DFT results

## CaO₅V₂ (space group Pmmn, #59), temperature: 300
Boltzmann equation in r²SCAN+U results
remark: without scattering by spins
κ_l,avg (300 K, phonon BTE, r2SCAN+U): 6.35 W m-1 K-1
r2SCAN+U phonon thermal conductivity at 300 K in the direction of poorest heat conduction: 4.26 W m-1 K-1
κ_lat anisotropy (most conductive over least conductive direction) at T = 300 K calculated with r2SCAN+U: 1.9

## Cl₅CuTe (space group C2, #5), temperature: 300
Boltzmann equation in r²SCAN+U+rVV10 results
κ_l,avg (300 K, phonon BTE, r2SCAN+U): 0.73 W m-1 K-1
lowest directional κ_L at 300 K (r2SCAN+U, phonon BTE): 0.52 W m-1 K-1
lattice thermal conductivity anisotropy κ_max/κ_min at 300 K (r2SCAN+U, BTE): 1.80
mean fractional linewidth ⟨Γ/ω⟩ at T = 300 K from the r2SCAN+U phonon Boltzmann equation: 5.35 %
coherence fraction κ_C/κ_L at 300 K (r2SCAN+U, BTE): 16.86 %